First-principles data

α-cristobalite SiO2(101) with 4.9 single silanols per nm², band of the Si-O stretch of O bonded to Mo and Si (mixed with the symmetric Mo-O stretch of O bonded to Mo; Mo-O stretch of O bonded to Mo and Si; one mode per cell) at the reacting site after the step O-SiMe3* + MoO2Cl2 → O-MoO2Cl* + SiMe3Cl (earlier: SiMe3(NMe2) binds at O-H and loses NMe2 as HNMe2), 1.6 nm² cell
functional: PBEsol
remark: not checked against measurements; the product may have lower forms; rough, from few k-points
IR intensity per cell summed over both in-plane directions: 120 km/mol